wurtzite ZnO [P63mc], Ag on Zn's site next to S on O's site, charge 0, spin 1/2, about C3v symmetry, nucleus: Zn with 3 O at 1.95 to 1.96 Å and 1 S at 2.27 Å, 3.78 Å from the atom with the most spin, mean of 3 alike
functional: DD-PBE0 on HSE06 geometries
quadrupole coupling constant of ⁶⁷Zn: 13.1 MHz
spin density integrated over the atom's Voronoi cell: 0.008 electrons